At the r2SCAN ΔSCF on r2SCAN+rVV10 geometries level, a surface Ti atom (bonded to 8 Si, and to Cl of the adsorbate; 0.1 Å above the adsorbate-free surface's top heavy atom) beside intact adsorbed MoO2Cl2 on bare C54-TiSi2(001) (coverage 0.64 per nm²) (remark: its lab check passed, but had no case like this; the thin slab distorts; the surface is metastable, as it has a lower form; partly dissociated, with a bond stretched by over 18%; at best metastable, as a reacted form is lower) shows a Ti 2p3/2 core-level shift with respect to the substrate line of 0.75 eV, an initial-state contribution to the Ti 2p3/2 core-level shift relative to the substrate peak of 1.10 eV and a Ti 2p3/2 XPS shift due to final-state effects, measured from the substrate's own peak of -0.35 eV.